Computed values

Compound & Space group & Case & Functional & Remark & Result & experiment \\
\hline
ordered In$_{0.2}$Ga$_{0.8}$N & R3m, No. 160 & - & PET-OMAD-S (machine-learned potential) & - & elastic constant C$_{44}$ 71.23 GPa; Poisson's ratio from the Hill-averaged bulk and shear moduli 0.281; empirically predicted hardness H$_{V}$ 12.78 GPa; v$_{L}$ (polycrystal) 6.633 km/s; transverse sound velocity v$_{t}$ of the polycrystalline aggregate 3.659 km/s; Debye characteristic temperature from elastic data 527.6 K & - \\
CuSe & F$\bar{4}$3m, No. 216 & - & r²SCAN & - & elastic constant C$_{44}$ 18.29 GPa; Poisson's ratio from the Hill-averaged bulk and shear moduli 0.429; v$_{L}$ (polycrystal) 3.970 km/s; transverse sound velocity v$_{t}$ of the polycrystalline aggregate 1.402 km/s; Debye characteristic temperature from elastic data 174.1 K & - \\
Mg4ScNbO8 & I-4 & - & SevenNet-l3i5 (machine-learned potential) & - & elastic constant C$_{44}$ 39.90 GPa; Poisson's ratio from the Hill-averaged bulk and shear moduli 0.344; v$_{L}$ (polycrystal) 6.282 km/s; transverse sound velocity v$_{t}$ of the polycrystalline aggregate 3.060 km/s; Debye characteristic temperature from elastic data 425.8 K & - \\
HfSiC$_{2}$ & P6$_{3}$mc, No. 186 & - & MACE-MPA-0 (machine-learned potential) & - & elastic constant C$_{44}$ 10.61 GPa; Poisson's ratio from the Hill-averaged bulk and shear moduli 0.419; v$_{L}$ (polycrystal) 5.163 km/s; transverse sound velocity v$_{t}$ of the polycrystalline aggregate 1.927 km/s; Debye characteristic temperature from elastic data 273.8 K & - \\
TiMo3N4 & P-6m2 & - & PET-MAD-S 1.6 (machine-learned potential) & - & elastic constant C$_{44}$ 194.2 GPa & - \\
CuSbS$_{2}$ & R$\bar{3}$m, No. 166 & - & PET-OMAD-S (machine-learned potential) & - & elastic constant C$_{44}$ 24.73 GPa; Poisson's ratio from the Hill-averaged bulk and shear moduli 0.382; v$_{L}$ (polycrystal) 4.472 km/s; transverse sound velocity v$_{t}$ of the polycrystalline aggregate 1.954 km/s; Debye characteristic temperature from elastic data 250.7 K & CuSbS2 (Pnma): longitudinal speed of sound 3.13 km/s (single crystal, ultrasound) \\
Li2MgSb & P4/mmm & on the lattice of Li2MgBi & PET-OMAD-S (machine-learned potential) & - & elastic constant C$_{44}$ 22.01 GPa; Poisson's ratio from the Hill-averaged bulk and shear moduli 0.144; v$_{L}$ (polycrystal) 4.492 km/s; transverse sound velocity v$_{t}$ of the polycrystalline aggregate 2.898 km/s; Debye characteristic temperature from elastic data 346.0 K & - \\
AlYO$_{3}$ & P3m1, No. 156 & - & MACE-MPA-0 (machine-learned potential) & doubtful: it relaxed to a cell whose proportions differ from the given one's by over 8% & elastic constant C$_{44}$ 26.01 GPa; Poisson's ratio from the Hill-averaged bulk and shear moduli 0.277; v$_{L}$ (polycrystal) 5.820 km/s; transverse sound velocity v$_{t}$ of the polycrystalline aggregate 3.233 km/s; Debye characteristic temperature from elastic data 454.9 K & AlYO3 (perovskite structure, Pnma): longitudinal speed of sound 8.12 km/s (polycrystal), transverse speed of sound 4.57 km/s (polycrystal) \\